DFT results

Formula, Space group, Theory, Remark, Result
monoclinic CsLiZnS2, C2/c, r²SCAN, -, mean distance from Cs to its 24 nearest neighbours 3.933 Å
ScTi2N3, Immm, PBEsol+DMFT, -, largest lasting moment of a d shell in the paramagnet 0.109 μB; largest instantaneous moment of a d shell 1.405 μB; mass enhancement of the quasiparticles 1.169
LiHg2TlSe3S, Cm, r²SCAN, -, hole mass (harmonic mean over directions) 0.200 m_e; highest zone-centre vibration of the computed cell 365.7 cm⁻¹; energy of mixing from LiHg2TlS4 and LiHg2TlSe4 in the I-42m structure 1.200 meV/atom
triclinic Ba2Ga2Al2Se3S5, P1, LDA, doubtful, hole mass (harmonic mean over directions) 0.687 m_e